DFT results

Formula, Case, Functional, Remark, Logarithm of the equilibrium constant (log_10 K) at 25 °C
ligand exchange [Ti(OH)4(H2O)2] + C3H7NO2 → [Ti(C3H6NO2)(OH)3(H2O)] + 2 H2O in water, "ligand, in any protonation state: L-alaninate", ωB97M-V/C-PCM//B3LYP-D4 with no outer waters, "not checked against measurements, and ωB97M-V/SMD's mean absolute error on binding constants is 8.1 log units", 11.2
reaction [MoOF3(OH)(H2O)] + HF ⇌ [MoOF4(H2O)] + H2O in aqueous solution, -, PBE0-D3(BJ)/SMD//B3LYP-D4 with no outer waters, "not checked against measurements, and ωB97M-V/SMD's mean absolute error on binding constants is 8.1 log units", 0.5
ligand exchange [Hf(OH)4(H2O)2] + C5H8O2 → [Hf(C5H7O2)(OH)3(H2O)] + 2 H2O in water, "ligand, in any protonation state: acetylacetonate", ωB97M-V/SMD//B3LYP-D4 with 12 explicit outer waters plus a DLPNO-CCSD(T) correction found without them, "not checked against measurements, and ωB97M-V/SMD's mean absolute error on binding constants is 1.8 log units", 6.4
formation of [Sn(C2H3O2)(OH)5]²⁻ from [Sn(OH)6]²⁻ and C2H4O2 in aqueous solution with release of H2O, "ligand, in any protonation state: acetate", PBE0-D3(BJ)/SMD//B3LYP-D4 with no outer waters, "not checked against measurements, and ωB97M-V/SMD's mean absolute error on binding constants is 8.1 log units", 5.8
aqueous-phase complexation reaction TaO(OH)3(H2O)2 + H2NSO3⁻ + H⁺ ⇌ Ta(H2NSO3)(OH)4(H2O) + H2O, "ligand, in any protonation state: sulfamate", DLPNO-CCSD(T)/CBS//B3LYP-D4 plus ωB97M-V/SMD solvation with no outer waters and a literature proton hydration energy, "not checked against measurements, and ωB97M-V/SMD's mean absolute error on binding constants is 8.1 log units", 0.5
the aqueous equilibrium [Ru(OH)4(H2O)2] + HF ⇌ [RuF(OH)3(H2O)2] + H2O, -, PBE0-D3(BJ)/SMD//B3LYP-D4 with no outer waters, "not checked against measurements, and ωB97M-V/SMD's mean absolute error on binding constants is 8.1 log units", 7.4
the aqueous equilibrium [SnF2(OH)4]²⁻ + HF ⇌ [SnF3(OH)3]²⁻ + H2O, -, DLPNO-CCSD(T)/CBS//B3LYP-D4 plus ωB97M-V/SMD solvation with no outer waters, "not checked against measurements, and ωB97M-V/SMD's mean absolute error on binding constants is 8.1 log units", 9.8
the aqueous equilibrium [Zr(OH)4(H2O)2] + CH4N2O ⇌ [Zr(CH4N2O)(OH)4(H2O)] + H2O, "ligand, in any protonation state: urea", ωB97M-V/SMD//B3LYP-D4 with 12 explicit outer waters plus a DLPNO-CCSD(T) correction found without them, "not checked against measurements, and ωB97M-V/SMD's mean absolute error on binding constants is 1.8 log units", 0.9
aqueous equilibrium [Hf(OH)2(H2O)6]²⁺ + NO3⁻ + H⁺ ⇌ [Hf(NO3)(OH)(H2O)5]²⁺ + 2 H2O, "ligand, in any protonation state: nitrate", ωB97M-V/SMD//B3LYP-D4 with 12 explicit outer waters plus a DLPNO-CCSD(T) correction found without them, "not checked against measurements, and ωB97M-V/SMD's mean absolute error on binding constants is 1.8 log units", 5.9
aqueous ligand substitution [SiO(OH)3]⁻ + C4H6O6 → [Si(C4H4O6)(OH)3]⁻ + H2O, "ligand, in any protonation state: L-tartrate", LC-ωPBE-D3(BJ)/SMD//B3LYP-D4 with no outer waters, "not checked against measurements, and ωB97M-V/SMD's mean absolute error on binding constants is 8.1 log units", 11.5
complexation reaction [Zr(O2)(OH)2(H2O)2] + H2O2 → [Zr(O2)2(H2O)4] in water, "ligand, in any protonation state: peroxide", PBE0-D3(BJ)/SMD//B3LYP-D4 with 12 explicit outer waters, "not checked against measurements, and ωB97M-V/SMD's mean absolute error on binding constants is 1.8 log units", 9.6
reaction [Si(H3SiO4)(OH)3] + H4SiO4 ⇌ [Si(H3SiO4)2(OH)2] + H2O in aqueous solution, "ligand, in any protonation state: silicate", ωB97M-V/C-PCM//B3LYP-D4 with no outer waters, "not checked against measurements, and ωB97M-V/SMD's mean absolute error on binding constants is 8.1 log units", 1.5
aqueous equilibrium [Ti(OH)4(H2O)2] + H3P2O7⁻ + H⁺ ⇌ [TiO(H2P2O7)(H2O)3] + 2 H2O, "ligand, in any protonation state: pyrophosphate", DLPNO-CCSD(T)/CBS//B3LYP-D4 plus ωB97M-V/SMD solvation with no outer waters and a literature proton hydration energy, "not checked against measurements, and ωB97M-V/SMD's mean absolute error on binding constants is 8.1 log units", 26.0
ligand exchange [TaO(OH)3(H2O)2] + C4H7NO4 → [Ta(C4H5NO4)(OH)3] + 3 H2O in water, "ligand, in any protonation state: iminodiacetate", PBE0-D3(BJ)/SMD//B3LYP-D4 with 12 explicit outer waters, "not checked against measurements, and ωB97M-V/SMD's mean absolute error on binding constants is 1.8 log units", 7.4
aqueous equilibrium [B(OH)4]⁻ + C3H4O4 ⇌ [B(C3H2O4)(OH)2]⁻ + 2 H2O, "ligand, in any protonation state: malonate", r²SCAN-D4/SMD//B3LYP-D4 with no outer waters, "not checked against measurements, and ωB97M-V/SMD's mean absolute error on binding constants is 8.1 log units", 11.9
aqueous equilibrium [TaO(OH)4(H2O)]⁻ + C2H5NO2 ⇌ [TaO(C2H4NO2)(OH)3]⁻ + 2 H2O, "ligand, in any protonation state: glycinate", ωB97M-V/C-PCM//B3LYP-D4 with no outer waters, "not checked against measurements, and ωB97M-V/SMD's mean absolute error on binding constants is 8.1 log units", 9.6